{"compound": "Ag4Se4Zr", "space_group": "I-42m, #121", "method": "r2SCAN+rVV10", "magnetic moment [μB per atom]": 0.00}
{"compound": "Ir2NdZn9 (1 1 0)", "space_group": "I4_1/amd, #141", "method": "r²SCAN", "surface energy [J/m²]": 1.18}
{"compound": "Hf2SnC MAX phase", "space_group": "P63/mmc", "method": "PBEsol", "magnetic moment [μB per atom]": 0.00}
{"compound": "AlN12Ta11 (21-31)", "space_group": "R32, #155", "method": "r²SCAN", "surface energy [J/m²]": 2.72}
{"compound": "OsRuZr2 (1 1 0)", "space_group": "Fm-3m, #225", "method": "r²SCAN", "surface energy [J/m²]": 2.39}
{"compound": "BaGd2NiO5", "space_group": "Immm, #71", "method": "HSE06", "calculated least direct gap [eV]": 3.78, "calculated band gap with spin-orbit coupling [eV]": 3.57, "density [g/cm³]": 7.76, "energy above competing phases [meV/atom]": 2}
{"compound": "C5NbZr4", "space_group": "I4/mmm, #139", "method": "r²SCAN", "elongation of the equilibrium shape": 1.06, "flatness of the equilibrium shape": 1, "share of the equilibrium shape on its main form of face [%]": 68, "mean surface energy of the equilibrium shape [J/m²]": 1.60, "formation energy of a 5 nm particle [eV per atom]": -0.740, "sphericity of the equilibrium shape": 0.81}
{"compound": "Ba3Cu4Sb4 (6 0 -1)", "space_group": "C2/m, #12", "method": "r²SCAN", "work function [eV]": 3.91}
{"compound": "Al2CuNa2", "space_group": "R-3m, #166", "method": "r²SCAN", "magnetic moment [μB per atom]": 0.00}
{"compound": "O5SSc2", "space_group": "P2_1/c, #14", "method": "r²SCAN", "density [g/cm³]": 3.22, "energy above competing phases [meV/atom]": 55, "cohesive energy [eV/atom]": 6.03}
{"compound": "CsTe3TmZn", "space_group": "Cmcm, #63", "method": "the study of doping limits (r2SCAN+rVV10, against HSE06's band edges)", "n-type doping limit below the conduction-band bottom [eV]": 0.38, "p-type doping limit above the valence-band top [eV]": -0.50}
{"compound": "Cd3ZnSe4", "space_group": "I-42m", "method": "r2SCAN+rVV10", "volume [Å³ per atom]": 26.8}